We ran DFT (PBEsol) on a thin film exposing the (112̄0) face of vanadium tantalum carbide (VTaC₂) (≈9-Å-thick layer, film plane {110} in the underlying cubic frame) and found that its work function φ is 4.20 eV.
We ran DFT (PBE) on the cubic intermetallic Li₂AgAl(110) surface (F4̄3m) (film thickness 6.6 Å) and found that its work function φ is 3.72 eV.
When the (010) surface of TiPdSi2 (P21/m) (5.3 Å film) is calculated with DFT (PBEsol), the work function φ is 4.54 eV.
When the tetragonal ThSbTe(100) surface (P4/nmm) (film thickness 10.9 Å) is calculated with r²SCAN+SOC, the work function φ is 4.05 eV.